Task: estimate the r2SCAN meta-GGA result for a Ga atom (with a share of the trapped electrons; neighbours O at 1.87, 1.90 and 1.91 Å; nearest metal In at 2.73 Å; 1.7 Å from the defect) at an O vacancy (charge 0; the missing O was bonded to 2 In, 1 Ga and 1 Zn; nearest metals In at 1.4 Å, Ga at 1.7 Å, Zn at 2.5 Å, In at 2.5 Å and In at 3.7 Å) in a-In–Ga–Zn–O with cation ratio In:Ga:Zn = 3:1:1 (remark: not checked against measurements; a learned potential made the glass; with the core hole its sign may differ).
Answer: ΔEB(Ga 1s, initial state) with respect to the pristine-film Ga average 0.06 eV and initial-state Ga 1s core-level shift (CLS) from the same atom's binding energy in the pristine structure 0.19 eV

Task: estimate the HSE06 hybrid DFT result for interstitial O in beta-Si3N4 (space group P63/m) (net spin 1 μB at charge -1 and 0 μB at charge -2) (remark: one charge is never the lowest (negative U)).
Answer: generalized coordinate change ΔQ, charge states -1/-2 6.79 amu^½ Å and largest shift in atomic position between the relaxed -1 and -2 charge states 0.86 Å